Simulation summary

orthorhombic ordered NiGe0.5Si0.5 (101) (No. 31), slab: large / RPBE / hydrogen adsorption energy calculated with the RPBE functional -0.46 eV / sulfur adsorption energy calculated with the RPBE functional -0.88 eV / RPBE adsorption energy difference E_ads(H) − E_ads(S) 0.42 eV
tetragonal FeGa5 (110) (No. 140), slab: large / RPBE / hydrogen adsorption energy calculated with the RPBE functional -0.14 eV / RPBE-calculated adsorption energy E_ads for CO -1.68 eV / RPBE adsorption energy of H relative to that of CO 1.54 eV
monoclinic Ge12Sb (001) (No. 12) / RPBE (remark: relaxed again to a volume 9% larger than its try's) / hydrogen adsorption energy calculated with the RPBE functional -0.16 eV / RPBE-calculated adsorption energy E_ads for OH -0.14 eV / RPBE adsorption energy of H relative to that of OH -0.02 eV
tetragonal Cu2RuSiSe4 (101) (No. 121) / RPBE / hydrogen adsorption energy calculated with the RPBE functional -0.06 eV